We ran r2SCAN+U on CdMn12Al7Si11O44(AsO4) (P1, triclinic) and found that its ΔEf is -2.8 eV/atom.

When Y11GaW12O48 (P1) is calculated with r2SCAN+U, the ΔEf is -2.8 eV/atom.

We ran r²SCAN on W2Si (Fddd, orthorhombic) and found that its ΔEf is -0.2 eV/atom.

We ran r²SCAN on Sc4CuAl7 (R-3m) and found that its ΔEf is -0.5 eV/atom.